According to TASK, V_O near the m-HfO2(001)/a-SiO2 interface (z = 0.8 Å into m-HfO2, with z = 0 at interface 2) (remark: one site in one model; the same calculation in HSE06 missed its lab check) has an E(+1/0) − E_v, m-HfO2 of 3.79 eV and an E(0/-1) − E_v, m-HfO2 of 5.03 eV.